First-principles data

1. anatase TiO2 with 3 Ce for Ti in 8 formula units, one quasi-random cell, stress-free, space group P1: r2SCAN+rVV10 (remark: not checked against measurements; the anatase cell is probably only metastable; the anatase cell is partly reconstructed; functionals give different forms of the anatase cell; the relaxation didn't fully converge) average bond length d<sub>av</sub> of Ce 2.319 angstrom, shortest nearest-neighbour bond length at Ce sites 2.175 angstrom, effective coordination number (ECoN) of Ce 7, largest deviation of Ce from its ideal lattice site 1.06 angstrom, average bond length d<sub>av</sub> of Ti 1.906 angstrom, shortest nearest-neighbour bond length at Ti sites 1.819 angstrom